Calculations on the scandium copper germanide ScCuGe [P6̄2m] with GGA-PBEsol (remark: doubtful) yield a bulk resistivity at room temperature of 32 micro-ohm cm.
Calculations on ordered Zr₀.₇₅Ti₀.₂₅Si [Pm] with r2SCAN meta-GGA yield a bulk resistivity at room temperature of 22 micro-ohm cm.
Calculations on Ti3CuAl2 [P2/m] with r2SCAN meta-GGA yield a bulk resistivity at room temperature of 36 micro-ohm cm.
Calculations on TiNiGa [I4mm] with GGA-PBEsol yield a bulk resistivity at room temperature of 49 micro-ohm cm.